First-principles data

CdHg2Se2Te (Cmc21), (100) surface, 13.2 Å film by HISS → ionisation energy 6.07 eV
MoCo2Pt, thin (100)-oriented layer, t ≈ 7 Å, outermost Co atoms replaced with Rh by DFT (PBEsol) → electron work function 5.07 eV
trigonal AuPd2InSn2 (P-3m1), (11-20) facet, slab thickness = 4.6 Å by DFT (PBEsol) → DOS near E_F (about ±0.2 eV) 0.533 states/eV per atom
TiVO4 (Pmma) by SevenNet-0 (machine-learned potential) → V/N 11.6 Å³ per atom
orthorhombic Pd8InGa2 (Immm), Ni incorporated on the Pd sublattice (next to 2 Ga, 2 In and 7 Pd), 1/24 substitution by r2SCAN meta-GGA → DOS near E_F (about ±0.4 eV) 0.433 states/eV per atom
rhombohedral calcium nitride bromide (R-3m), (11-20) facet, slab thickness = 3.7 Å by r2SCAN meta-GGA → calculated min. direct gap 1.415 eV
GaAl3Sb4 (I-42m), In substituting for Al (site 1 of 3), 1 in 12 by r2SCAN meta-GGA → lattice parameter along the a axis 6.194 Å, length of lattice vector c 24.72 Å, average of the 4 shortest interatomic distances from the doping site 2.795 Å, change in cell volume per atom 1.099 %
orthorhombic gallium(III) selenide (Imm2), neutral native Se interstitial, 45-atom simulation cell by HSE06 hybrid DFT → calculated widest DOS gap near the Fermi level E_F 1.070 eV, calculated occupied-unoccupied gap 1.070 eV; vs expt.: undoped Ga2Se3 (phase not stated): band gap = 2.0 eV
hexagonal HfCo2Ga (P63/mmc), W incorporated on the Hf sublattice, 12.5% W doping by DFT-LDA → DOS near E_F (about ±0.4 eV) 1.089 states/eV per atom
A15 V3Sn, Ir incorporated on the vanadium sublattice, 1/24 substitution by HSE06 hybrid DFT → substitution energy -1.38 eV
hexagonal Hf2Zr3Sb3 (P63/mcm), Ta incorporated on the Hf sublattice, 1/8 substitution by r2SCAN+SOC → DOS near E_F (about ±0.4 eV) 0.764 states/eV per atom
monoclinic silicon disulfide (P21/c), In incorporated on the Si sublattice, 1/12 substitution by r2SCAN+D3(BJ) → lattice parameter along the a axis 6.299 Å, b 7.768 Å, length of lattice vector c 5.904 Å, average of the 4 shortest interatomic distances from the doping site 2.458 Å, change in cell volume per atom 1.913 %